First-principles data

| formula | system | method | remark | result |
|---|---|---|---|---|
| a-InGaZnO (In:Ga:Zn = 4:2:3) | nearest metal to an H on metal at an O vacancy holding one H (charge -1; with two electrons trapped on metals) | LAK on r2SCAN geometries | such values missed their lab check, which had only other elements; a learned potential made the glass; most sites may ionize in a larger cell; some sites include a lasting rearrangement of the glass; most sites are probably less stable than at charge +1 | mean magnitude of the ¹¹⁵In quadrupolar coupling constant C_Q over 6 sites where that atom is In 225 MHz; ¹¹⁵In C_Q magnitude (min. of 6 In sites) 150 MHz; max. absolute ¹¹⁵In QCC (C_Q, 6 In sites) 315 MHz; standard deviation (1σ) of the magnitude of the ¹¹⁵In quadrupolar coupling constant C_Q over 6 In sites 68 MHz |
| amorphous In-Ga oxide (In:Ga = 2:1) | nearest metal to an H on metal at an O vacancy holding one H (charge +1) | LAK on r2SCAN geometries | such values missed their lab check, which had only other elements; a learned potential made the glass; some sites include a lasting rearrangement of the glass | mean magnitude of the ¹¹⁵In quadrupolar coupling constant C_Q over 10 sites where that atom is In 164 MHz; ¹¹⁵In C_Q magnitude (min. of 10 In sites) 73 MHz; max. absolute ¹¹⁵In QCC (C_Q, 10 In sites) 287 MHz; standard deviation (1σ) of the magnitude of the ¹¹⁵In quadrupolar coupling constant C_Q over 10 In sites 80 MHz; ¹¹⁵In quadrupole coupling constant magnitude C_Q averaged over the 3 sites where the ¹¹⁵In bonds to 4 O and 1 H 245 MHz; ¹¹⁵In quadrupole coupling constant magnitude C_Q averaged over the 5 sites where the ¹¹⁵In bonds to 5 O and 1 H 105 MHz |
| amorphous In-Ga-Zn oxide (In:Ga:Zn = 1:3:6) | metal with a share of the trapped electrons at an O vacancy holding one H (charge -1; with two electrons trapped on metals) | r2SCAN meta-GGA | such values missed their lab check, which had only other elements; a learned potential made the glass; most sites may ionize in a larger cell; some sites aren't minima in HSE06; some sites include a lasting rearrangement of the glass; most sites are probably less stable than at charge +1 | mean magnitude of the ¹¹⁵In quadrupolar coupling constant C_Q over 8 sites where that atom is In 273 MHz; ¹¹⁵In C_Q magnitude (min. of 8 In sites) 159 MHz; max. absolute ¹¹⁵In QCC (C_Q, 8 In sites) 366 MHz; standard deviation (1σ) of the magnitude of the ¹¹⁵In quadrupolar coupling constant C_Q over 8 In sites 74 MHz |
| amorphous InZnO_x (In/Zn = 1/2) | metal atom (of those within 4 Å) whose 1s level changes most at an O vacancy (charge +2) | HSE06 on r2SCAN geometries | such values missed their lab check, which had only other elements; a learned potential made the glass; some sites aren't minima in HSE06; some sites include a lasting rearrangement of the glass | mean magnitude of the ¹¹⁵In quadrupolar coupling constant C_Q over 9 sites where that atom is In 260 MHz; ¹¹⁵In C_Q magnitude (min. of 9 In sites) 156 MHz; max. absolute ¹¹⁵In QCC (C_Q, 9 In sites) 372 MHz; standard deviation (1σ) of the magnitude of the ¹¹⁵In quadrupolar coupling constant C_Q over 9 In sites 71 MHz |
| amorphous InZnO_x (In/Zn = 2/1) | metal atom (of those within 4 Å) whose 1s level changes most at an O vacancy (charge +2) | r2SCAN meta-GGA | such values missed their lab check, which had only other elements; a learned potential made the glass; some sites aren't minima in HSE06; some sites include a lasting rearrangement of the glass | mean absolute ¹¹⁵In NQCC (C_Q) for the 3 sites with 6 O in the first coordination shell 200 MHz |
| a-InGaZnO (In:Ga:Zn = 4:1:1) | nearest metal to an H on metal at an O vacancy holding one H (charge -1; with two electrons trapped on metals) | HSE06 on r2SCAN geometries | such values missed their lab check, which had only other elements; a learned potential made the glass; most sites may ionize in a larger cell; some sites aren't minima in HSE06; some sites include a lasting rearrangement of the glass; most sites are probably less stable than at charge +1 | mean magnitude of the ¹¹⁵In quadrupolar coupling constant C_Q over 13 sites where that atom is In 284 MHz; ¹¹⁵In C_Q magnitude (min. of 13 In sites) 97 MHz; max. absolute ¹¹⁵In QCC (C_Q, 13 In sites) 475 MHz; standard deviation (1σ) of the magnitude of the ¹¹⁵In quadrupolar coupling constant C_Q over 13 In sites 121 MHz; ¹¹⁵In quadrupole coupling constant magnitude C_Q averaged over the 4 sites where the ¹¹⁵In bonds to 4 O and 1 H 312 MHz; ¹¹⁵In quadrupole coupling constant magnitude C_Q averaged over the 8 sites where the ¹¹⁵In bonds to 5 O and 1 H 254 MHz |